Simulation summary

crystal, system, functional, remark, "impurity segregation energy at its preferred segregation site, relative to its preferred site in bulk ruthenium (negative if bound) [eV]"
Ti at the symmetric (11-24)[1-100] tilt GB in Ru (hcp), GB solute coverage = 1.55 atoms nm⁻², DFT-r2SCAN, this method missed its lab check, -0.37